orthorhombic RuNi3Sr2Ge4 (C222)
functional: GGA-PBEsol
remark: doubtful: it relaxed to a cell whose proportions differ from the given one's by over 8%
formation energy: -0.54 eV/atom

tetragonal SnCs2Cl4Br2 (I4/mmm)
functional: HSE
formation energy: -1.57 eV/atom

rhombohedral Al2Ga4PAs5 (R3)
functional: HSE
formation energy: -0.52 eV/atom

triclinic MoNbHf4C5N (P1)
functional: r²SCAN
formation energy: -0.81 eV/atom

monoclinic Ti3HfBr10I2 (Cm)
functional: rVV10
formation energy: -1.48 eV/atom

trigonal Zn2MgO3 (P-3m1)
functional: r2SCAN+D3(BJ)-ATM
formation energy: -2.05 eV/atom

orthorhombic strontium molybdenum trioxide
functional: DFT-LDA
remark: doubtful: it includes the strain energy of another functional's geometry
formation energy: -2.95 eV/atom
observed: SrMoO3 (Pm-3m): formation enthalpy -306 kcal/mol, or -2.65 eV/atom (298 K)

orthorhombic AlGa3As4 (Amm2)
functional: r²SCAN
formation energy: -0.50 eV/atom

hexagonal Sn2Pd6Si (P-62m)
functional: OFR2
remark: doubtful: it includes the strain energy of another functional's geometry
formation energy: -0.60 eV/atom

cubic In4IrCo3Fe4Ti4 (P-43m)
functional: SevenNet-0 (machine-learned potential)
formation energy: -0.26 eV/atom

cubic dicalcium stannide (Fm-3m)
functional: HSE
remark: doubtful: it includes the strain energy of another functional's geometry
formation energy: -0.68 eV/atom

monoclinic Hg8Be2Se6Te3S (C2)
functional: GGA-PBEsol
formation energy: -0.21 eV/atom

trigonal W4NbTa (P-3m1)
functional: optPBE-vdW
remark: doubtful: it includes the strain energy of another functional's geometry
formation energy: -0.07 eV/atom

Ag7AuGa2Sb (Cm)
functional: GGA-PBEsol
formation energy: -0.03 eV/atom

La3AuGa2 (P4/mmm)
functional: rMS-RPBEl
remark: doubtful: it includes the strain energy of another functional's geometry
formation energy: -0.65 eV/atom

trigonal Sn4TeS7 (P3m1), 2D sheet, 1-layer
functional: r²SCAN
remark: doubtful: it includes the strain energy of another functional's geometry
formation energy: -0.43 eV/atom

Ga4BiSb3 (P-43m)
functional: r²SCAN
formation energy: -0.18 eV/atom

SnPb5SeTe5 (Pm)
functional: r²SCAN
formation energy: -0.49 eV/atom

rhombohedral Sn3Se4 (R-3m)
functional: OFR2
remark: doubtful: it includes the strain energy of another functional's geometry
formation energy: -0.40 eV/atom

Rh5Pt2 (I4/mmm)
functional: PET-OMat-S (machine-learned potential)
formation energy: -0.01 eV/atom

triclinic Co4Se4BrCl3 (P1)
functional: rVV10
remark: doubtful: it relaxed to a cell whose proportions differ from the given one's by over 8%
formation energy: -0.54 eV/atom

monoclinic SrPSe3 (P21/c)
functional: MACE-MPA-0 (machine-learned potential)
formation energy: -0.98 eV/atom

BeHg3Te3S (Pm)
functional: r²SCAN
formation energy: -0.22 eV/atom

cubic ZnSr2SeO6 (Fm-3m)
functional: MACE-MPA-0 (machine-learned potential)
formation energy: -1.93 eV/atom